r2SCAN run on orthorhombic HoRuGe (Pnma, #62), Ru-99 Mossbauer data finished: isomer shift against Ru metal (Ru) = -0.36 mm/s, quadrupole coupling (Ru) = 0.48 mm/s, field gradient Vzz (Ru) = 6.25 ×10²¹ V/m², field gradient's asymmetry (Ru) = 0.20
r2SCAN+U run on monoclinic SrFe(TeO₃)₂ (C2/c, #15) finished: largest spin moment within a sphere = 3.38 μB